First-principles data

monoclinic TaLa₂AsO₈ (Cm, no. 8) (-3% (001) biaxial strain) was studied in DFT (PBE), where its average volume per atom equals 13.3 A^3/atom.
rhombohedral Ni₃CoSi₄ (R3, no. 146) (+3% (0001) biaxial strain) was studied in PET-OMAD-S (machine-learned potential), where its average volume per atom equals 11.3 A^3/atom.
monoclinic ordered GeSe₀.₅Te₀.₅ (Cm, no. 8) was studied in HSE06@PBE, where its computed E_g (direct) equals 1.005 eV.
Within PET-MAD-S 1.6 (machine-learned potential), tetragonal TaTe₄ (P4/mcc, no. 124) (biaxially strained by -3.6% in the (001) plane, cell otherwise fixed) is found to have a strain energy of 21.98 meV per atom and an average in-plane normal stress (+ tensile, − compressive) of -3.587 GPa.
Within DFT (PBE), tetragonal Ti₂ZrPb₃O₉ (P4mm, no. 99) (+2.4% (100) biaxial strain) (remark: doubtful) is found to have a reciprocal of the direction-averaged inverse hole effective mass of 0.712 m_e.
Within DFT (PBE), trigonal VSi₄C₅ (P3m1, no. 156) (remark: doubtful: it includes the strain energy of another functional's geometry) is found to have a ΔH_f of -0.10 eV/atom.
Within AM05, rhombohedral Al₂ScLaO₆ (R32, no. 155) is found to have a computed bandgap of 3.76 eV.
Within DFT (LDA), orthorhombic WGe₂SiO₈ (Cmm2, no. 35) is found to have a ΔH_f of -2.23 eV/atom.